With PET-OMat-S (machine-learned potential), we obtain for MoWRe2S4Te4 [Cm] (remark: doubtful: it includes the strain energy of another functional's geometry) a ΔH_mix relative to MoReS2Te2 (Cm) and WReS2Te2 (Cm) of 2.265 meV per atom.